Calculated properties

SevenNet-l3i5 (machine-learned potential) predicts that Zr3TaSi4C8 (P1) has a max. Γ phonon freq. (computed cell) of 812.5 cm⁻¹ and a mixing energy relative to TaSiC2 and ZrSiC2 in the Cm structure of -18.78 meV atom⁻¹.
TM predicts that ZnAt2 (I-42d) has a calculated largest eigenvalue gap in the neighborhood of the Fermi level of 2.088 eV and a calculated energy gap between occupied and unoccupied states of 2.088 eV.
DFT (r2SCAN) gives IrBiO4 (P-1) a DOS near E_F (about ±0.4 eV) of 0.540 states/eV per atom.
PET-MAD-S 1.6 (machine-learned potential) gives the Y2Zn2Al (100) surface (P4/mbm) (film thickness 6.9 Å) a surface energy of 1.28 J m⁻².
DFT (r2SCAN) gives ZnCdTaN3 (C2/m) (remark: doubtful) an electron effective mass m* of 0.69 m_e.
DFT (r2SCAN) gives the (100) surface of BaZnAlSi2 (I-4m2) (8.9 Å film) a surface energy of 0.69 J m⁻².
PET-OMAD-S (machine-learned potential) predicts that Y3CuZnAg (I4/mmm) has an atomic volume of 21.6 Å³ per atom.
PBEsol+SOC predicts that VH4O2I2 (C2/m) (remark: doubtful) has a m_h* (harmonic average over directions) of 2.002 m_e.
r²SCAN+D4 predicts that the (100) surface of La5GaSe4 (I4/m) (4.8 Å film) has a DOS near E_F (about ±0.2 eV) of 0.757 states/eV per atom.
hybrid DFT (HSE06) predicts that In substituting for Cd (site 5 of 5) in Cd5ZnSe5Te (Pmm2) (1 in 10) has a calculated largest eigenvalue gap in the neighborhood of the Fermi level of 0.795 eV and a calculated energy gap between occupied and unoccupied states of 0.000 eV.
r²SCAN+SOC predicts that the Sr3MgIn2 (110) surface (P4/mmm) (film thickness 8.6 Å) (remark: doubtful: it includes the strain energy of another functional's geometry) has a surface energy of 0.59 J m⁻².
MS1 gives ordered Sr0.5Ca0.5Mg3 (P4/mmm) a DOS near E_F (about ±0.4 eV) of 0.539 states/eV per atom.
r²SCAN+SOC gives the (110) surface of CaPtAl4 (Cmcm) (4.0 Å film) a WF of 3.76 eV.
DFT (PBEsol) gives Pt_Si in 3C-carborundum (F-43m) (1 out of 16) a ΔE_sub of 4.89 eV.
DFT (PBEsol) gives Re substituting for Co in L12 TaCo3 (Pm-3m) (1 in 24) a DOS near E_F (about ±0.4 eV) of 1.048 states/eV per atom.
vdW-DF2 gives the Zr3IrNi2Zn3 (10-10) surface (P-62m) (film thickness 6.1 Å) (remark: doubtful: it includes the strain energy of another functional's geometry) a surface energy of 1.58 J m⁻².
In experiments on undoped MoO3 (Pnma), the band gap is 2.9 eV (crystalline). optB88-vdW gives Lu_Mo in molybdic oxide-II (P2_1/m) (1 out of 8) (remark: doubtful) a calculated largest eigenvalue gap in the neighborhood of the Fermi level of 1.036 eV.
HSE03 predicts that ordered K0.5Na0.5GeAs (P3m1) has a calculated E_gap of 0.82 eV.
DFT (PBEsol) predicts that antifluorite dimagnesium germanide has a calculated energy gap between occupied and unoccupied states of 0.057 eV.
PBEsol+DMFT predicts that MnIrCoSi (Imm2) has a calculated E_gap of 0.00 eV.
PBEsol+DMFT gives Mn_Ni in wolframite-type nickel(II) molybdate (1 out of 4) (remark: not the ground state) a maximum dynamically screened moment of a d shell in the paramagnetic state of 4.704 Bohr magnetons and a maximum equal-time d-shell moment of 4.737 Bohr magnetons.
DFT (PBEsol) predicts that neutral V_U in URuB4 (Cmmm) (cell size N_atoms = 24) has an average outward breathing displacement of the defect's nearest neighbours of -0.018 Å and a max. displacement of host atoms of 0.116 Å.
SOGGA11 gives ordered PbSnTe1.25Se0.75 (Cm) (remark: doubtful: it includes the strain energy of another functional's geometry) a mixing energy relative to PbSnSe2 and PbSnTe2 in the P21/m structure of 65.56 meV atom⁻¹.
DFT (r2SCAN) predicts that ordered Sn0.25Si0.75 (Cm) has a Voigt–Reuss–Hill shear modulus of 39.78 GPa, a polycrystalline Young's modulus (Hill) of 99.43 GPa, a mixing energy relative to Si and Sn in the Cmcm structure of 101.5 meV atom⁻¹, a Hill-averaged Poisson ratio of 0.250, an empirically estimated Vickers hardness of 6.007 GPa and a longitudinal wave speed c_L in a polycrystal of 6.001 km s⁻¹.